DFT results

MACE-MPA-0 (machine-learned potential) run on Li3GaP2O8 (space group No. 12) finished: frequency of the lowest Γ-point optical mode (negative values denote imaginary frequencies) = 142.5 1/cm
r2SCAN meta-GGA run on ordered SnTe0.75Se0.25 (space group No. 5) finished: volume per atom = 32.0 A^3/atom